{"compound": "AgKRbP", "space_group": "Amm2, no. 38", "system": "neutral Ag-on-Rb antisite (AgRb), 32 atoms/cell", "method": "DD-RSH-CAM", "calculated largest energy gap near the Fermi level [eV]": 1.928, "calculated HOMO-LUMO energy gap ΔE_HL [eV]": 1.928}
{"compound": "Pt5Ta3", "space_group": "Cmmm, no. 65", "method": "r²SCAN", "cell length a [angstrom]": 8.013, "lattice constant b [angstrom]": 8.110, "length of lattice vector c [angstrom]": 3.926, "density ρ [g cm⁻³]": 19.77, "mean nearest-neighbor separation [angstrom]": 2.784, "average distance from Ta to its 12 nearest neighbors [angstrom]": 2.826}